Formula; Space group; Theory; Result
AlHf3N2; P63/mmc; r2SCAN; "Drude plasma energy ħΩ_p 2.94 eV; root mean square (RMS) electron velocity on the Fermi surface 4.07 ×10⁵ m/s; ρ_0λ product 24.7 ×10⁻¹⁶ Ω m²; minimum unscreened plasma frequency 2.68 eV; plasma frequency along the direction where it is highest 3.06 eV; ρλ along the most favorable axis 21.4 ×10⁻¹⁶ Ω m²"
LaRh3Sn2; P6mm; r2SCAN; "reflectance at 450 nm 42 %; reflectance at 550 nm 48 %; reflectance at 633 nm 57 %; reflectance at 650 nm 58 %"